Computed values

Crystal  Case  Theory  Bader charge of the reacting Ta atom at the transition state [e]  Bader charge of the reacting B atom at the transition state [e]  Bader charge of the reacting H atom at the transition state [e]
clean (110) surface of Ta  reaction BH3 → BH2* + H* (dissociative adsorption), in-plane supercell area 1.23 nm²  r2SCAN+rVV10  0.29  0.46  -0.48